Calculated properties

* YFeNiPt3 (space group P-6m2): SevenNet-0 (machine-learned potential) bulk modulus 149 GPa
* HfZrTi2S8 (space group P2/m): SevenNet-0+D3(BJ) (machine-learned potential) bulk modulus 48 GPa
* Ba2ZrSnO6 (space group Fm-3m): rigid-ion Morse (force field) bulk modulus 166 GPa
* In4ScAlAs6 (space group P3m1): PET-MAD-S 1.6 (machine-learned potential) bulk modulus 59 GPa
* Cd2Al5 (space group I4/mmm): DFT-PBEsol bulk modulus 72 GPa
* In6P3SbAs2 (space group P31m): DFT-PBEsol bulk modulus 57 GPa
* HfVO4 (space group Pc): DFT-PBE bulk modulus 197 GPa
* InGaS3 (space group R3c): PET-OMAD-S (machine-learned potential) bulk modulus 79 GPa
* W2GeSi3 (space group Cmmm): SevenNet-0 (machine-learned potential) bulk modulus 198 GPa
* Be3Zn3Se3TeS2 (space group P31m): MACE-MPA-0 (machine-learned potential) bulk modulus 66 GPa
* Y2AlN3 (space group Immm): PET-OMat-S (machine-learned potential) bulk modulus 162 GPa
* Ge3Sn3N8 (space group C2): MACE-MPA-0 (machine-learned potential) bulk modulus 145 GPa